DFT results

## CdGaSbTe (R3m), temperature: 300
HSE06 results
phonon thermal conductivity along c at 300 K from Boltzmann transport calculations with the HSE06 hybrid functional: 6.88 W m-1 K-1

## Ca2Ti3O8 (C2/m)
r2SCAN results
high-frequency dielectric constant ε∞: 4.45
frequency of the lowest Γ-point optical mode: 83 cm⁻¹
highest Γ-point phonon frequency including LO–TO splitting: 756 cm⁻¹

## Sc3OsC4 (Immm)
r2SCAN results
transport spin polarization (negative if minority spins dominate): 0.00 %
smallest unscreened plasma frequency for any polarisation direction: 1.93 eV
max. eigenvalue of the ωp tensor: 5.11 eV
electron mean free path–resistivity product λρ_0: 18.3 10⁻¹⁶ Ω m²
resistivity times electron mean free path along the axis where the product is smallest: 8.9 10⁻¹⁶ Ω m²
ρ × λ (worst-case axis): 56.5 10⁻¹⁶ Ω m²

## Y2MgZn3 (P-3m1), (0001) surface
r2SCAN results
specific surface energy: 1.20 J m⁻²

## pyrophanite (manganese(II) titanate)
r2SCAN results
calculated smallest direct band-gap energy Eg,dir: 1.99 eV

## Ni2O3 (dinickel trioxide) (R-3c)
r2SCAN, from the optical spectrum results
conduction-electron plasma energy: 2.21 eV

## Hf4AlP (I422)
the Boltzmann equation for a metal (r2SCAN, scaled by Ziman's formula, with PBEsol's spin-orbit correction) results
phonon-limited resistivity at 77 K from the Ziman formula (r2SCAN, including any spin-orbit correction): 5.41 μΩ cm

## SmPd2Ge (Pnma)
r2SCAN results
photon-energy span of the hyperbolic band: 0.00 eV
C*: 9
lightness L*: 78
a*: -2
colour coordinate b*: 8
lowest of the three principal plasma energies: 1.75 eV